Computed values

| formula | symmetry | theory | effective mass of electrons [m_e] |
|---|---|---|---|
| Ra$_2$PoO$_4$ | I4/mmm | r²SCAN | 0.16 |